Computed values

When wurtzite AlN doped with Mg on 12.5% of cation sites and charge-compensated by vacancies on 4.17% of the N sites (stress-free, one quasi-random Al42Mg6N46 cell, single domain) is calculated with DFT-r2SCAN (remark: the same calculation in r2SCAN+rVV10 missed its lab check), the piezoelectric strain constant d33 is 7.5 pm/V, the piezoelectric strain constant d31 is -2.9 pm/V, the piezoelectric strain constant d15 is -3.3 pm/V and the thin-film piezoelectric coefficient d33,f along c, substrate-clamped is 5.56 pm/V.
We ran DFT-HSE06 on Pca2_1 HfO₂:Sn with 3.12% Sn on the cation sublattice and 3.12% uncompensated O vacancies on the O sublattice (stress-free, one quasi-random Hf31SnO62 cell, single domain, axis 1 the long one and 3 along the polarization as counted from fluorite) (remark: not checked against measurements) and found that its piezoelectric strain constant d33 is -1.3 pm/V, its piezoelectric strain constant d31 is -4.3 pm/V, its piezoelectric strain constant d32 is -2.2 pm/V, its piezoelectric strain constant d15 is -3.9 pm/V, its piezoelectric strain constant d24 is 5.2 pm/V and its thin-film piezoelectric coefficient d33,f along c, substrate-clamped is -3.07 pm/V.
When wurtzite Zn₀.₆₇Mg₀.₃₃O doped with Ce (2.08% of cation sites), charge-compensated by cation vacancies (2.08% of cation sites) (stress-free, one quasi-random Zn30Mg16CeO48 cell, single domain) is calculated with DFT-HSE06 (remark: the same calculation in r2SCAN+rVV10 missed its lab check), the piezoelectric strain constant d33 is 12.3 pm/V, the piezoelectric strain constant d31 is -5.4 pm/V, the piezoelectric strain constant d15 is -8.5 pm/V and the thin-film piezoelectric coefficient d33,f along c, substrate-clamped is 7.12 pm/V.
We ran DFT-PBEsol on wurtzite Al0.75Sc0.25N with Zn on 12.5% of the cation sites and compensating vacancies on 4.17% of the N sites (stress-free, one quasi-random Al30Sc12Zn6N46 cell, single domain) (remark: the same calculation in r2SCAN+rVV10 missed its lab check) and found that its piezoelectric strain constant d33 is 25.7 pm/V, its piezoelectric strain constant d31 is -8.8 pm/V, its piezoelectric strain constant d15 is -2.9 pm/V and its thin-film piezoelectric coefficient d33,f along c, substrate-clamped is 14.63 pm/V.
We ran DFT (LDA) on w-Al₀.₈₃Sc₀.₁₇N:La with La at 16.7% of cation sites (stress-free, one quasi-random Al32Sc8La8N48 cell, single domain) (remark: the same calculation in r2SCAN+rVV10 missed its lab check) and found that its piezoelectric strain constant d33 is 19.7 pm/V, its piezoelectric strain constant d31 is -7.9 pm/V, its piezoelectric strain constant d15 is -10.3 pm/V and its thin-film piezoelectric coefficient d33,f along c, substrate-clamped is 11.13 pm/V.
We ran DFT (LDA) on charge-compensated Al/Ga co-doped polar orthorhombic Hf₀.₅Zr₀.₅O₂ (Pca2_1) with Al on 6.25% and Ga on 6.25% of cation sites and vacancies on 3.12% of O sites (stress-free, one quasi-random Hf14Zr14Al2Ga2O62 cell, single domain, axis 1 the long one and 3 along the polarization as counted from fluorite) (remark: not checked against measurements) and found that its piezoelectric strain constant d33 is -3.6 pm/V, its piezoelectric strain constant d31 is 0.0 pm/V, its piezoelectric strain constant d32 is -2.5 pm/V, its piezoelectric strain constant d15 is -2.3 pm/V, its piezoelectric strain constant d24 is 15.5 pm/V and its thin-film piezoelectric coefficient d33,f along c, substrate-clamped is -4.58 pm/V.
When w-GaN:Dy with Dy at 33.3% of cation sites (stress-free, one quasi-random Ga32Dy16N48 cell, single domain) is calculated with DFT-PBEsol (remark: the same calculation in r2SCAN+rVV10 missed its lab check), the piezoelectric strain constant d33 is 16.0 pm/V, the piezoelectric strain constant d31 is -7.0 pm/V, the piezoelectric strain constant d15 is -5.6 pm/V and the thin-film piezoelectric coefficient d33,f along c, substrate-clamped is 8.32 pm/V.
We ran DFT-HSE06 on wurtzite GaN doped with Si (18.8% of cation sites), charge-compensated by cation vacancies (6.25% of cation sites) (stress-free, one quasi-random Ga36Si9N48 cell, single domain) (remark: the same calculation in r2SCAN+rVV10 missed its lab check) and found that its piezoelectric strain constant d33 is 2.8 pm/V, its piezoelectric strain constant d31 is -1.4 pm/V, its piezoelectric strain constant d15 is -2.9 pm/V and its thin-film piezoelectric coefficient d33,f along c, substrate-clamped is 2.12 pm/V.
When wurtzite AlN with Mg on 12.5% of the cation sites and Ti on 12.5% of the cation sites (stress-free, one quasi-random Al36Mg6Ti6N48 cell, single domain) is calculated with DFT-HSE06 (remark: the same calculation in r2SCAN+rVV10 missed its lab check), the piezoelectric strain constant d33 is 10.3 pm/V, the piezoelectric strain constant d31 is -3.7 pm/V, the piezoelectric strain constant d15 is -2.1 pm/V and the thin-film piezoelectric coefficient d33,f along c, substrate-clamped is 7.04 pm/V.
When wurtzite AlN co-doped with B (4.17% of cation sites) and Gd (4.17% of cation sites) (stress-free, one quasi-random Al44B2Gd2N48 cell, single domain) is calculated with DFT-HSE06 (remark: the same calculation in r2SCAN+rVV10 missed its lab check), the piezoelectric strain constant d33 is 5.7 pm/V, the piezoelectric strain constant d31 is -2.4 pm/V, the piezoelectric strain constant d15 is -2.9 pm/V and the thin-film piezoelectric coefficient d33,f along c, substrate-clamped is 4.19 pm/V.
When charge-compensated Gd/Ge co-doped polar orthorhombic HfO₂ (Pca2_1) with Gd on 12.5% and Ge on 6.25% of cation sites and vacancies on 3.12% of O sites (stress-free, one quasi-random Hf26Gd4Ge2O62 cell, single domain, axis 1 the long one and 3 along the polarization as counted from fluorite) is calculated with DFT-PBEsol (remark: not checked against measurements), the piezoelectric strain constant d33 is -1.7 pm/V, the piezoelectric strain constant d31 is 1.2 pm/V, the piezoelectric strain constant d32 is -1.9 pm/V, the piezoelectric strain constant d15 is 6.6 pm/V, the piezoelectric strain constant d24 is 17.2 pm/V and the thin-film piezoelectric coefficient d33,f along c, substrate-clamped is -1.98 pm/V.
We ran DFT (LDA) on wurtzite Zn₀.₆₇Mg₀.₃₃O doped with Sn (4.17% of cation sites), charge-compensated by cation vacancies (4.17% of cation sites) (stress-free, one quasi-random Zn28Mg16Sn2O48 cell, single domain) (remark: the same calculation in r2SCAN+rVV10 missed its lab check; functionals disagree widely) and found that its piezoelectric strain constant d33 is 36.9 pm/V and its thin-film piezoelectric coefficient d33,f along c, substrate-clamped is 15.81 pm/V.